Computed values

Within r2SCAN+rVV10, monoclinic HgI2O2Pb2 (C2/m, No. 12) is found to have a calculated minimum direct band gap of 2.272 eV.
hexagonal BBr3 (P6_3/m, No. 176) (at 1 GPa) was studied in PET-OMAD-S+D3(BJ) (machine-learned potential) (remark: without LO-TO splitting), where its highest phonon wavenumber at q = 0 (without LO–TO splitting) equals 799 cm-1.
Within MACE-MPA-0 (machine-learned potential), monoclinic ordered Sn0.25Ge0.5Si0.25O2 (P2/m, No. 10) is found to have a compression modulus of 212 GPa.
Within WC, tetragonal beryllium zinc telluride (BeZnTe2) (P-4m2, No. 115) is found to have a calculated VBM–CBM gap of 1.66 eV.
triclinic scandium oxide (ScO2) (P-1, No. 2) (uniaxial strain ε = +3% along [001]) was studied in HSE06, where its calculated VBM–CBM gap equals 0.00 eV.
Within r2SCAN, orthorhombic Hf-Zr-Pt-Zn compound HfZr2Pt3Zn3 (Amm2, No. 38) is found to have a V/N of 17.3 Å3/atom.
Mg3BeO4 (P63mc) was studied in PET-OMAD-S (machine-learned potential), where its compression modulus equals 135 GPa.
trigonal Al4In2P3Sb3 (P3m1, No. 156) ((11-20) in-plane biaxial strain of -3%) was studied in r2SCAN, where its V/N equals 25.5 Å3/atom.
hexagonal Ta-Mo-Pt compound TaMoPt6 (P-6m2, No. 187) was studied in MS1, where its V/N equals 15.0 Å3/atom.
Within PBEsol, V2SiSb3 (P-4m2) is found to have an electronic DOS in a window of about ±0.2 eV centered on the Fermi energy of 0.594 states/eV per atom, a shear modulus (VRH average) of 68.78 GPa, a Hill-averaged Young's modulus of 172.9 GPa, an elastic stiffness constant C11 of 180.7 GPa, an elastic stiffness constant C12 of 106.6 GPa and an elastic stiffness constant C13 of 62.00 GPa.
HfRuPdGa (I-4m2) was studied in HSE06, where its Debye temperature from elastic constants equals 338.0 K.
Within HSE06, CdZnSn2Bi4 (I-4) (at 4.5 GPa) is found to have a V/N of 33.1 Å3/atom.
Within PBEsol, tetragonal ordered Ta4AlSi0.5Ge0.5 (P422, No. 89) is found to have a compression modulus of 205 GPa.
tetragonal ordered Si0.25Ge0.75 (I-42d, No. 122) was studied in rMS-RPBEl (remark: doubtful: it includes the strain energy of another functional's geometry), where its ΔH_f equals 0.02 eV per atom.
Within PET-MAD-S 1.6 (machine-learned potential), monoclinic Ag3BrF4Na2 (Cm, No. 8) is found to have a V/N of 16.3 Å3/atom.
Al3P2As (Imm2) (at 1 GPa) was studied in r2SCAN, where its cell parameter a equals 3.902 Å, its lattice parameter b equals 11.71 Å, its cell parameter along the c axis equals 5.517 Å, its crystallographic density D_x equals 2.871 g/cc, its average nearest-neighbor distance equals 2.373 Å and its shortest Al nearest-neighbour distance equals 2.362 Å.
Within HSE06, orthorhombic V-Cr compound VCr3 (Immm, No. 71) is found to have an electronic DOS in a window of about ±0.4 eV centered on the Fermi energy of 0.442 states/eV per atom.
Within HISS, RhSn2 (Fm-3m) (+2% biaxial strain in the (001) plane, other dimensions held) (remark: without LO-TO splitting) is found to have a highest phonon wavenumber at q = 0 (without LO–TO splitting) of 155 cm-1.
full-Heusler AuBa2Sb was studied in PBEsol+D3(BJ), where its calculated minimum direct band gap equals 0.770 eV.
monoclinic Cl2HgO2SnSr (Cm, No. 8) was studied in MACE-MPA-0 (machine-learned potential) (remark: without LO-TO splitting), where its highest phonon wavenumber at q = 0 (without LO–TO splitting) equals 515 cm-1.
HfTiNi4 (F-43m) was studied in PBEsol, where its ΔH_f equals -0.45 eV per atom.
Mo2CSi (Imm2) was studied in LDA, where its V/N equals 11.6 Å3/atom.
rhombohedral ordered In0.6Al0.4P0.6As0.4 (R3m, No. 160) was studied in HISS (remark: doubtful), where its electron effective mass equals 0.34 m₀.
Within r2SCAN+D4, cubic Ag3FO4S (P-43m, No. 215) (uniaxial strain ε = -3% along [110]) is found to have a V/N of 13.6 Å3/atom.